Simulation summary

When Ca4 Mg1 S5 (Immm) is calculated with DFT-r2SCAN, the hole conductivity effective mass (directional harmonic mean) is 0.536 m0.